the reaction H2* → 2 H* on Ru(0001) precovered with 1.3 cymene per nm², 1.59 nm² cell, cymene: p-cymene; RPBE//rev-vdW-DF2 (remark: any barrier to entering the layer is left out; the top lies below the separated reactants or products); energy of the transition state relative to the gas-phase reactant -0.21 eV